Computed values

| compound | system | functional | remark | energy of substitutional Ta relative to the lowest-energy Ta configuration there [eV] | energy of the Ta–vacancy complex on Cu sites above the most stable Ta configuration there [eV] | energy of the Ta interstitial/interstitialcy relative to the lowest-energy Ta configuration there [eV] |
|---|---|---|---|---|---|---|
| Ta interface diffusion at the Cu(111) ∥ β-Si<sub>3</sub>N<sub>4</sub>(0001) CSL interface | matched at 9:1 surface cells, rotated by 0°, Si3N4 strained by -0.3% and -0.3% | DFT (r2SCAN) | this method missed its lab check; an idealized interface | 0.00 | 0.06 | 0.39 |